DFT results

Crystal & Symmetry & System & Method & Relative energy taking the R-3m atomic ordering with 25% unlike-species pairs as zero [meV/atom] \\
\hline
ZnMgO$_{2}$ & R-3m, #166 & R-3m-type order, 50% pairs of dissimilar atoms & rigid-ion Morse (force field) & -0.236 \\